DFT results

compound & space group & method & result \\
\hline
brownmillerite Sr$_2$ScGaO$_5$ & - & r²SCAN & volumetric mass density 4.82 g cm⁻³; energy relative to the most stable decomposition products -29 meV per atom; atomisation energy per atom 5.82 eV atom⁻¹ \\
HfPoS & Pnma & r²SCAN & magnetization M 0.0 μ_B/atom \\